- hexagonal elemental ruthenium (Ru) in #194, B-O interstitial pair, 96-site supercell, B–O distance 4.85 Å, no shared host neighbors, B coordinated by 6 Ru and O by 4 Ru: PBEsol on rescaled r²SCAN geometries (remark: not checked against measurements; may not be converged with the cell's size) pair binding energy (positive when binding is favorable) 0.045 eV